Relaxed structures from a DFT study of a free-standing (10-10) film of 6 cation layers cut from wurtzite (P63mc) GaN; 2×1 cell, bare

They can include metastable forms, forms that only their symmetry keeps from distorting, and reference structures, such as a clean host or a free molecule. Many lattices were held, and may come from another functional. Learned potentials proposed many of the starting structures, and made any amorphous part.

A film (24 Ga and 24 N atoms), relaxed in r2SCAN+rVV10:
48
Lattice="6.3693 0 0 0 5.1883 0 0 0 28.7" pbc="T T F"
N 3.182 1.941 7.018
N 6.366 1.941 7.018
Ga 3.182 0.145 7.272
Ga 6.366 0.145 7.272
Ga 1.589 2.557 7.823
Ga 4.774 2.558 7.823
N 1.589 4.507 7.906
N 4.774 4.507 7.905
Ga 1.59 0.001 9.802
Ga 4.774 0 9.802
N 1.59 1.942 9.755
N 4.774 1.942 9.755
Ga 3.182 2.563 10.659
Ga 6.367 2.563 10.659
N 3.182 4.523 10.677
N 6.367 4.523 10.677
N 3.183 1.931 12.514
N 6.367 1.931 12.514
Ga 3.183 5.168 12.523
Ga 6.367 5.168 12.523
Ga 1.59 2.568 13.427
Ga 4.775 2.568 13.427
N 1.59 4.523 13.431
N 4.775 4.523 13.431
N 1.591 1.929 15.269
N 4.776 1.929 15.269
Ga 1.591 5.162 15.273
Ga 4.776 5.162 15.273
Ga 3.184 2.574 16.178
Ga 6.368 2.574 16.178
N 3.184 4.526 16.187
N 6.368 4.526 16.187
N 0 1.93 18.024
N 3.185 1.93 18.024
Ga 0 5.157 18.041
Ga 3.185 5.157 18.041
Ga 1.592 2.596 18.898
Ga 4.777 2.596 18.898
N 1.592 4.537 18.945
N 4.777 4.537 18.945
N 1.592 1.915 20.795
N 4.777 1.915 20.795
Ga 1.593 5.153 20.877
Ga 4.778 5.153 20.877
Ga 0 2.74 21.428
Ga 3.185 2.74 21.428
N 0 4.537 21.682
N 3.185 4.537 21.682
